Computed values

- β-Si3N4 in P63/m, Y on Si's site, charge 0, spin 1/2, about Cs symmetry, nucleus: N with 3 Si at 1.75 to 1.78 Å, 2.84 Å from the atom with the most spin, mean of 2 alike: HSE06 isotropic hyperfine parameter A_iso of ¹⁴N 7.42 MHz, axial part b of the ¹⁴N hyperfine interaction (A∥ = a_iso + 2b) 5.35 MHz, ¹⁴N nuclear quadrupole coupling constant -1.29 MHz, asymmetry parameter η 0.06, N↑ − N↓ in the atom's Voronoi cell 0.094 electrons, atomic s spin population ρs (PAW sphere) 0.004 electrons
- Si2N2O in Cmc21, Al on Si's site, charge 0, spin 1/2, about C1 symmetry, nucleus: N with 2 Si at 1.76 Å and 1 Al at 1.93 Å, with the most spin: r2SCAN on HSE06 geometries (remark: in a test radical the isotropic part was over 25% off the all-electron value) isotropic hyperfine parameter A_iso of ¹⁴N 40.0 MHz, axial part b of the ¹⁴N hyperfine interaction (A∥ = a_iso + 2b) 32.0 MHz
- wurtzite AlN in P63mc, B on Al's site next to a vacancy of Al, charge -2, spin 1/2, about C1 symmetry, nucleus: N with 1 B at 1.68 Å and 3 Al at 1.92 to 1.94 Å, 2.5 Å from the atom with the most spin: DD-PBE0 on HSE06 geometries isotropic hyperfine parameter A_iso of ¹⁴N 16.6 MHz, axial part b of the ¹⁴N hyperfine interaction (A∥ = a_iso + 2b) 4.04 MHz, ¹⁴N nuclear quadrupole coupling constant 1.49 MHz, N↑ − N↓ in the atom's Voronoi cell 0.075 electrons
- α-GaN, Ni_Ga, charge -1, spin 1, about C1 symmetry, nucleus: N with 3 Ga at 1.90 to 1.92 Å and 1 Ni at 2.01 Å, 2.01 Å from the atom with the most spin, the lower in isotropic coupling's size of 2 such: r2SCAN on HSE06 geometries (remark: in a test radical the isotropic part was over 25% off the all-electron value) isotropic hyperfine parameter A_iso of ¹⁴N 8.29 MHz, axial part b of the ¹⁴N hyperfine interaction (A∥ = a_iso + 2b) 1.98 MHz